Computed values

r2SCAN gives the Mg-Ag-Sn compound Mg2Ag5Sn (I4/mmm) a shortest Ag–Ag distance of 2.93 Å, a nearest-neighbour Ag–Sn distance of 2.93 Å and a nearest-neighbour Mg–Ag distance of 2.93 Å.
r2SCAN+U+rVV10 gives CuIBr (P2_1/c) a nearest-neighbour Cu–Br distance of 2.43 Å and a nearest-neighbour Cu–I distance of 2.53 Å.
r2SCAN gives the Ir-Zn compound Ir3Zn5 (I4/mmm) a nearest-neighbour Ir–Zn distance of 2.58 Å and a shortest Zn–Zn distance of 2.62 Å.
r2SCAN gives La2AgSi (lanthanum silver silicide) (P2_1/m) a nearest-neighbour Ag–Si distance of 2.79 Å, a nearest-neighbour La–Ag distance of 3.19 Å and a nearest-neighbour La–Si distance of 3.19 Å.
r2SCAN+rVV10 predicts that HfTaTe4 (C2/m) has a nearest-neighbour Ta–Te distance of 2.81 Å and a nearest-neighbour Hf–Te distance of 2.86 Å.
r2SCAN gives AgMoO2(PO4) (P2_1/c) a nearest-neighbour P–O distance of 1.52 Å, a nearest-neighbour Mo–O distance of 1.70 Å and a nearest-neighbour Ag–O distance of 2.25 Å.
r2SCAN gives the Tm-Ir-Sn compound TmIrSn (P-62m) a nearest-neighbour Ir–Sn distance of 2.74 Å and a nearest-neighbour Tm–Ir distance of 2.97 Å.
r2SCAN+U gives LaScNpO6 (P-31c) a nearest-neighbour Np–O distance of 2.06 Å, a nearest-neighbour Sc–O distance of 2.11 Å and a nearest-neighbour La–O distance of 2.46 Å.
r2SCAN predicts that the V-W compound V3W2 (C2/m) has a nearest-neighbour V–W distance of 2.60 Å.
r2SCAN gives LuCrO4Cl (C2/m) a nearest-neighbour Cr–O distance of 1.61 Å, a nearest-neighbour Lu–O distance of 2.24 Å and a nearest-neighbour Lu–Cl distance of 2.63 Å.
r2SCAN+U+rVV10 predicts that RbBiCuCl6 (rubidium bismuth copper chloride) (C2) has a nearest-neighbour Cu–Cl distance of 2.29 Å, a nearest-neighbour Bi–Cl distance of 2.62 Å and a nearest-neighbour Rb–Cl distance of 3.22 Å.
r2SCAN predicts that ErCuO3 (erbium copper oxide) (Pbcm) has a nearest-neighbour Cu–O distance of 1.80 Å and a nearest-neighbour Er–O distance of 2.27 Å.
r2SCAN predicts that Na5Ga3F14 (sodium gallium fluoride) (P2_1/c) has a nearest-neighbour Ga–F distance of 1.85 Å and a nearest-neighbour Na–F distance of 2.22 Å.
r2SCAN+U predicts that Mn2ZrWO8 (manganese zirconium tungsten oxide) (Cmmm) has a nearest-neighbour W–O distance of 1.90 Å, a nearest-neighbour Mn–O distance of 1.93 Å and a nearest-neighbour Zr–O distance of 2.06 Å.
r2SCAN gives MnGeO (Cm) a nearest-neighbour Mn–O distance of 1.90 Å, a nearest-neighbour Ge–O distance of 1.93 Å and a shortest Ge–Ge distance of 2.62 Å.
r2SCAN+rVV10 gives RbAgTiTe3 (rubidium silver titanium telluride) (P2_1/m) a nearest-neighbour Ti–Te distance of 2.71 Å, a nearest-neighbour Ag–Te distance of 2.75 Å and a nearest-neighbour Rb–Te distance of 3.60 Å.
r2SCAN gives the V-W-Ru compound VW2Ru9 (P4/mmm) a shortest Ru–Ru distance of 2.67 Å, a nearest-neighbour V–Ru distance of 2.67 Å and a nearest-neighbour W–Ru distance of 2.70 Å.
r2SCAN+rVV10 predicts that the Ba-Pd-Bi compound Ba2PdBi5 (I4mm) has a nearest-neighbour Pd–Bi distance of 2.76 Å and a nearest-neighbour Ba–Bi distance of 3.60 Å.
r2SCAN gives BaPuO4 (barium plutonium oxide) (Pbcm) a nearest-neighbour Pu–O distance of 1.85 Å and a nearest-neighbour Ba–O distance of 2.72 Å.
r2SCAN predicts that Ti5Sb3 (titanium antimonide) (Pnma) has a nearest-neighbour Ti–Sb distance of 2.73 Å.
r2SCAN gives VCoP2 (Pmc21) a nearest-neighbour Co–P distance of 2.20 Å and a nearest-neighbour V–P distance of 2.35 Å.
r2SCAN gives Sc5Pt6Sn (Immm) a nearest-neighbour Sc–Pt distance of 2.76 Å and a nearest-neighbour Pt–Sn distance of 2.94 Å.
r2SCAN+rVV10 gives Ca3RuBr3 (P21/m) a shortest Ru–Ru distance of 2.33 Å, a nearest-neighbour Ca–Ru distance of 2.85 Å and a nearest-neighbour Ca–Br distance of 2.87 Å.
r2SCAN+rVV10 gives C10H8N6Se2Zn (C2/c) a nearest-neighbour C–H distance of 1.08 Å, a nearest-neighbour C–N distance of 1.17 Å, a nearest-neighbour C–Se distance of 1.76 Å and a nearest-neighbour Zn–N distance of 1.91 Å.
r2SCAN gives Pd6GaAs (P4/mmm) a nearest-neighbour Pd–As distance of 2.75 Å, a nearest-neighbour Pd–Ga distance of 2.75 Å and a shortest Pd–Pd distance of 2.75 Å.
r2SCAN predicts that Ba2TaNbO6 (barium tantalum niobium oxide) (Fm-3m) has a nearest-neighbour Ta–O distance of 2.03 Å, a nearest-neighbour Nb–O distance of 2.07 Å and a nearest-neighbour Ba–O distance of 2.90 Å.
r2SCAN gives the Mn-Au-Zn compound MnAuZn (P-62m) a nearest-neighbour Au–Zn distance of 2.62 Å and a nearest-neighbour Mn–Au distance of 2.77 Å.
r2SCAN gives La3FeC4 (lanthanum iron carbide) (C2/m) a shortest C–C distance of 1.34 Å, a nearest-neighbour Fe–C distance of 1.82 Å and a nearest-neighbour La–C distance of 2.62 Å.
r2SCAN gives Sr2MgPt4Si3 (strontium magnesium platinum silicide) (P-4m2) a nearest-neighbour Pt–Si distance of 2.42 Å, a nearest-neighbour Mg–Pt distance of 2.58 Å and a nearest-neighbour Sr–Pt distance of 3.27 Å.
r2SCAN predicts that Sr2Ga3Ge4 (strontium gallium germanide) (Cmce) has a nearest-neighbour Ga–Ge distance of 2.54 Å and a nearest-neighbour Sr–Ge distance of 3.19 Å.
r2SCAN gives Sr3Cu4Zn2 (C2/m) a nearest-neighbour Cu–Zn distance of 2.49 Å, a shortest Cu–Cu distance of 2.56 Å and a nearest-neighbour Sr–Cu distance of 3.01 Å.
r2SCAN+rVV10 gives Rb2Tl3AgBr6 (C2/m) a nearest-neighbour Ag–Br distance of 2.87 Å, a nearest-neighbour Tl–Br distance of 3.21 Å and a nearest-neighbour Rb–Br distance of 3.34 Å.